Simulation summary

With hybrid DFT (HSE06), we obtain for WMoZr8Ge6 (No. 121) a calculated VBM–CBM gap of 0.0 eV.
With HSE06+D3(BJ), we obtain for a neutral Se interstitial in Pt2Se3 (C2/m) (30-atom cell, Se-rich) (remark: doubtful: it includes the strain energy of another functional's geometry) a formation energy of 1.4 eV.
Calculations on Sb2Se3 (P21/m) with hybrid DFT (HSE06) yield a calculated VBM–CBM gap of 0.6 eV. As measured, Sb2Se3 (orthorhombic, Pnma) has a band gap of 1.2 eV.
Calculations on Sb incorporated on the Cd sublattice (Sb(Cd)) in ZnCdO2 (No. 65) (site fraction 1/8) with DFT-PBEsol yield a substitution energy of 0.4 eV.